Calculated properties

formula  symmetry  case  functional  remark  result
tetragonal Sc₂MnPd₉  P4/mmm, tetragonal  Lu_Sc, site fraction 1/4  PBEsol  -  energy of substitution 0.00 eV
rhombohedral Co₄PtNi₂  R3m, rhombohedral  (112̄0)-oriented surface, thickness t = 6.4 Å  EV93  -  net magnetic moment μ 1.30 μB/atom
rhombohedral Ta₃WO₆  R3, rhombohedral  Nb_Ta (site 3 of 3), site fraction 1/12  LDA  doubtful: it includes the strain energy of another functional's geometry  energy of substitution 0.37 eV
tetragonal ScIn₄N₅  I4/m, tetragonal  (1 0 0)-oriented surface, thickness t = 7.3 Å  HSE06  doubtful: the cells may differ in a second way, such as a distortion that only some of them made, so their differences needn't come from the stated change  calculated minimum direct band gap 1.153 eV
monoclinic TaMo₁₀  C2/m, monoclinic  (1 1 0)-oriented surface, thickness t = 8.3 Å  rev-vdW-DF2  -  density of states within about 0.2 eV of the Fermi energy 0.903 states/eV per atom
tetragonal Ag₂CdSiS₄  I4̄2m, tetragonal  (1 0 0)-oriented surface, thickness t = 13.8 Å  r2SCAN  -  ⟨dNN⟩ 2.258 Å; film thickness measured between the outermost atomic centers 14.08 Å; minimum distance between any two atoms 2.079 Å
cubic TiNiCo₆  Fm3̄m, cubic  -  PBEsol+SOC  -  net magnetic moment μ 1.04 μB/atom
Ti2TaBi  P4/mmm  -  HSE06  doubtful: it includes the strain energy of another functional's geometry  formation energy from the elements -0.14 eV atom⁻¹
hexagonal BaPd₆Si₄  P6̄m2, hexagonal  neutral V_Si (9-fold site), cell size N_atoms = 33  HSE06  -  density of states within about 0.4 eV of the Fermi energy 0.300 states/eV per atom
tetragonal IrCoGa₂  P4/mmm, tetragonal  (1 1 0)-oriented surface, thickness t = 4.2 Å  r2SCAN+rVV10  -  work function φ 4.89 eV
Mg2Cd3Se2Te3  Imm2  -  PBEsol  -  shear sound speed (polycrystalline) 1.655 km s⁻¹; Debye temperature ΘD from the average sound velocity 176.2 K
tetragonal Mg₂Pd  I4₁/amd, tetragonal  neutral V_Mg (6-fold site), magnesium-rich, 48 atoms/cell  PET-OMAD-S (machine-learned potential)  -  ΔEf 1.67 eV
hexagonal TaNb₂AlB₈  P6/mmm, hexagonal  -  LDA  -  density of states within about 0.4 eV of the Fermi energy 0.250 states/eV per atom
CrTiZrN3  I4mm  B substituting for N (next to 4 Cr, 1 Ti and 1 Zr), 1 in 15  r2SCAN  doubtful: it includes the strain energy of another functional's geometry  energy of substitution 2.26 eV
orthorhombic BaSrGe₂  Pmc2₁, orthorhombic  (0 1 0)-oriented surface, thickness t = 18.8 Å  v2-sregTM  -  density of states within about 0.2 eV of the Fermi energy 0.604 states/eV per atom
orthorhombic ZrIrAs  Imm2, orthorhombic  neutral Zr_As, 24-atom simulation cell, with respect to the elemental phases  vdW-DF-cx  doubtful: it includes the strain energy of another functional's geometry  ΔEf 0.62 eV